1. the third transition state in the aqueous cleavage of the Si-Si bond of SiH3-SiH3 (a cluster model of silicon) by HF2⁻, 3 further explicit waters, etchant at 1 mol/L, associative path; at this point: Si-F forms and H transfer: B3LYP-D4/C-PCM length of the Si–Si bond to the leaving group 4.231 Å, modulus of the imaginary frequency ω_i 92 1/cm, interatomic distance r(Si-F) for the developing bond 2.392 Å, ∠(incoming group···central atom–leaving group) 104 °
2. aqueous equilibrium [Sb(OH)3] + HSO4⁻ + H⁺ ⇌ [Sb(SO4)(OH)(H2O)2], ligand, in any protonation state: sulfate: PBE0-D3(BJ)/SMD//B3LYP-D4 with no outer waters and a literature proton hydration energy (remark: not checked against measurements, and ωB97M-V/SMD's mean absolute error on binding constants is 8.1 log units) logarithmic equilibrium constant log K at 25 °C -2.0
3. isolated neutral Si–Xe diatomic system, pair energy minus the sum of the isolated-atom energies, lowest state found: scalar-relativistic PBE0 (remark: not checked against measurements) interaction energy ΔE_int at 0.6 Å 839.6 eV, interaction energy ΔE_int at 0.7 Å 513.5 eV, interaction energy ΔE_int at 0.8 Å 322.1 eV, interaction energy ΔE_int at 0.9 Å 211.8 eV, interaction energy ΔE_int at 1 Å 145.2 eV, interaction energy ΔE_int at 1.1 Å 102.2 eV
4. ZrO2, antipolar o-phase (Pbca), Ge on 6.25% of cation sites, 1.56% of O sites vacant and uncompensated, σ = 0, single SQS configuration, Zr30Ge2O63: r²SCAN (remark: not checked against measurements) min(a_pc, b_pc, c_pc) 5.044 Å, middle pseudocubic lattice parameter 5.099 Å, longest pseudocubic lattice constant 5.259 Å
5. methylated amorphous SiO2 with 2.8 Si-CH3/nm² and 1.4 OH/nm² (model of SiOCH), reaction O-H* + Ta(NMe2)5 → O-Ta(NMe2)4* + HNMe2 (Ta(NMe2)5 = pentakis(dimethylamido)tantalum) at a full inhibitor layer of acetic acid (bound by AcOH + OH* → C2H3O2* + H2O; 0.7 per nm²), cell footprint 1.45 nm², gas pressure set to 10 Pa: transition-state theory on ωB97M-V//r²SCAN+rVV10 (remark: not checked against measurements; one patch of a glass that a learned potential made; the slab may have a lower form; with estimated vibrations) Arrhenius E_a of the reaction from the adsorbed state at 250 °C 0.94 eV, log10[k(250 °C)/s⁻¹] for the adsorbed precursor state reacting 4.8, log10 k_r (reverse reaction, k_r in s⁻¹) at 250 °C 1.3, log10 of the reaction probability per surface collision at 250 °C -8.8
6. reaction AlH3(N(CH3)3)* → AlH2(N(CH3)3)* + H* on Al-terminated θ-CuAl2(001) precovered with 1.1 acac per nm², 1.83 nm² cell, acac: acetylacetonate: rev-vdW-DF2 Al-H bond length in the transition state (breaking bond) 2.63 Å, ν_imag of the transition state (magnitude, slab frozen) 182 1/cm, net charge on the adsorbate at the saddle point (Bader partitioning) -0.97 e, ZPE difference between transition state and initial state -0.07 eV
7. the aqueous cleavage of the Ge-Si bond of GeH2-Si on an edge of a ten-atom cage cut from silicon and capped with H, as on a (100) face, with Si elsewhere (a cluster model of SiGe) by HF, 3 further explicit waters, etchant at 1 mol/L, direct path with no adduct: ωB97M-V/C-PCM//B3LYP-D4 (remark: this method missed its lab check; the change with temperature is unreliable; ωB97M-V's barriers for Ge and SiGe are far above those from measured etch rates) log10 of the pseudo-first-order Eyring rate constant per bond in s⁻¹ at 80 °C and 1 mol/L etchant -16.6
8. gas-phase reaction MoCl4(NCMe)2 + H2 → MoHCl3(NCMe)2 + HCl, NCMe: acetonitrile: CCSD(T)//PBE0-D3(BJ) (remark: not checked against measurements; oxidative addition wasn't searched) one-step enthalpic barrier at 298 K, measured from the isolated reactants 132.1 kJ mol⁻¹
9. the gas-phase silylation HfCl4 + SiH4 → Hf(SiH3)Cl3 + HCl: ωB97X-D3(BJ) r_Hf–Si (new bond in product 1) 2.69 Å, BO_Mayer(Hf–Si) of the new bond in product 1 0.97, Hirshfeld stockholder charge on the first product's hafnium atom 0.60 e, H–Cl internuclear separation for the new bond in the second-listed product 1.28 Å, Mayer bond order between the newly bonded H and Cl atoms in the second product 0.99
10. gaseous Co(NO)(NCMe), name: (acetonitrile)(nitrosyl)cobalt: ωB97M-V//ωB97X-D3(BJ) (remark: not checked against measurements; spin-contaminated) EA_ad 0.83 eV
11. bare NiSi (010) substrate (Pnma axes, b < a, c), intact adsorbed pyridine, surface coverage 0.89 nm⁻²: r²SCAN on r²SCAN+rVV10 geometries (remark: the thin slab distorts; the surface is metastable, as it has a lower form) adsorbate-modified work function 3.93 eV
12. ZnInGaO4 (R3m), Li at the Ga position: HSE ZPL position for electron capture by a center of charge -1 1.45 eV, relaxation energy for electron capture in charge state -1 1.16 eV, ⟨ħω⟩ (e⁻ capture, initial q = -1) 46 meV, lower bound on the HR factor for electron capture at charge -1 25.3, classical electron capture barrier for charge state -1 0.02 eV
13. fcc Cu(111) / L12 Zr3Al(111) junction, stacking from bottom to top, 19:3 coincidence cell, strain ≤ 1.4%, close-packed rows rotated by 7° from one crystal to the next: RPBE (remark: the same calculation in r2SCAN missed its lab check; an idealized interface) W_ad of the Cu/Zr3Al interface with Cu below 2.51 J m-2
14. adsorbed MoCl2 on Mo(321): rev-vdW-DF2 (remark: some starts fell apart, so it may be short-lived) nearest-neighbor distance from adsorbate Mo to surface Mo 2.40 Å, nearest surface Mo distance from adsorbate Cl 2.52 Å, longest Mo-Cl bond length in the adsorbate 2.63 Å
15. the reaction CHCHCCCH2CHC* + O* → CCHCH2CCCHC* + OH* on Ir(111): RPBE//rev-vdW-DF2 (remark: not checked against measurements) ΔE_r (each adsorbed species calculated separately) 0.52 eV
16. a-Si3N4 surface bearing 4.3 NH2 groups and 4.3 NH groups per nm², reaction N-H* + Ru(cymene)(chd) → N-Ru(cymene)(chd·H)* (Ru(cymene)(chd) = (1,3-cyclohexadiene)(p-cymene)ruthenium) at a full inhibitor layer of acetic acid (bound by AcOH + NH2* → C2H3O2* + NH3; 4.3 per nm²), surface cell area 1.16 nm²: r²SCAN+rVV10 (remark: not checked against measurements; a spectator ligand has slipped on or left its metal; its edge-sharing tetrahedra may be unusually reactive; one patch of a glass that a learned potential made; the slab has a lower form) transition-state energy relative to the separated reactants 2.02 eV, activation barrier from the adsorbed state 2.97 eV, increase in TS energy caused by the inhibitor, relative to the uninhibited surface, each at its best site 1.38 eV, E(adsorbed products) − E(separated reactants) 1.02 eV